First-principles data

According to DFT-HSE06, a complex of Al on a lattice site and Bi on a lattice site in diamond-cubic Ge has a binding energy E$_{b}$ (> 0 is attractive) for Al$_\text{Ge}^{-}$ + Bi$_\text{Ge}^{+}$ ⇌ (Al$_\text{Ge}$-Bi$_\text{Ge}$)$^{0}$ of 0.41 eV. According to r²SCAN with HSE06 band edges, F replacing O in Be$_{2}$RbP$_{3}$O$_{10}$ in C2/c, #15 (Wyckoff site 8f, x = 0.17, y = 0.07, z = 0.86, optimal growth conditions for forming this defect) has a defect formation energy with E$_{F}$ halfway between the VBM and CBM of 1.29 eV.